First-principles data

formula	space group	system	method	remark	result	observed
Pt5Pd3	P4/mmm	-	optB88-vdW	-	calculated band gap 0.0 eV	-
Sc4SbTe2S2	C2/m	-	LDA	doubtful: it includes the strain energy of another functional's geometry	formation energy -1.6 eV/atom	-
ZrSe2	P63mc, no. 186	Sb_Se (site 2 of 2), 1 in 16	LDA	-	calculated gap between filled and empty levels 0.000 eV	-
Ta3MoSi2	Fmm2	(110) surface, 8.7 Å film	HSE12s+SOC	-	work function 4.0 eV	-
Ca2GeS4(001)	Fddd, no. 70	7.5 Å film	HSE06	-	calculated band gap 3.5 eV	-
CoCuBaF6	C2, no. 5	V_F^× (site 3 of 3), 27-atom cell	LC-ωPBE	-	calculated gap between filled and empty levels 5.199 eV; net spin moment of the cell 11 μB; largest spin moment on one atom 2.709 μB	-
SiO2	-	(10-11) surface slab, about 14 Å thick, with S for the outermost O	N12	-	electron affinity 5.0 eV	-
Sr2Ba2P2O(100)	I4/mmm, no. 139	4.8 Å film	LDA	-	electron affinity 1.9 eV	-
TiSrO3(010)	P21/m, no. 11	5.8 Å film	PBEsol	-	electron affinity 1.6 eV	TiSrO3 (Pm-3m): electron affinity 3.9 eV
Sn6Ge7Si3	Pm	neutral Sn-on-Ge antisite (site 2 of 7), 32-atom cell, from the pure elements	r2SCAN	-	formation energy -0.1 eV	-
WTaS3Se	Pm, no. 6	H_i^×, 24-atom cell, from the pure elements	optB88-vdW	doubtful: it includes the strain energy of another functional's geometry	formation energy -0.2 eV	-
MoSi7C8	I-4m2, no. 119	Ge_Si (site 1 of 2), 1 in 14	HSE06	doubtful: it includes the strain energy of another functional's geometry	substitution energy 1.3 eV	-